Calculated properties

bare Si(100) slab with p(2×2) dimer buckling, Cl atom (bonded to Si of the surface; 1.7 Å above the adsorbate-free surface's top heavy atom; one of 2 alike) of reacted InCl3 (split into In (on Si) and 3 × Cl (on Si)), adsorption density 0.85 nm⁻² by r2SCAN+rVV10 (remark: other products may be lower) => Cl–Si(surf) bond length 2.09 Å
non-crystalline SiO<sub>2</sub> carrying 4.1 Si-CH<sub>3</sub> terminations per nm² of surface, Cl atom (bonded to Si of the surface) of reacted HfCl4 (split into Cl3Hf (on O) and Cl (on Si)), adsorption density 0.69 nm⁻² by r2SCAN+rVV10 (remark: one small patch, and a learned potential made the glass; other products may be lower) => Cl–Si(surf) bond length 2.05 Å, Δz above the uppermost heavy atom of the adsorbate-free surface -0.4 Å